Crystal & System & Method & Remark & Result \\
\hline
interstitial oxygen near the interfaces of SiO$_{2}$ with the two polar faces of 4H-SiC (model 3) & interface 1 of SiO$_{2}$ on Si-face 4H-SiC (0001), 5.6 Å into the 4H-SiC, coordinated by 1 C and 2 Si in charge state +2 and by 4 Si in charge state -2 & DFT-HSE06 & one site in one model; a charge may be bound only by the small cell; this method missed its lab check & A$_{iso}$(29Si) of the atom with the highest spin population, q = -1 -103.9 MHz \\
interstitial H atom near the interface of an Al$_{2}$O$_{3}$ layer on Si(001) & 7.9 Å into the Si from interface 2, lower (001) face of Si against Al$_{2}$O$_{3}$, bonded to 2 Si at charge +1 and to 1 Si at charge -1 & DFT-HSE06 & one site in one model; this method missed its lab check & A$_{iso}$(29Si) of the atom with the highest spin population, q = 0 -128.3 MHz \\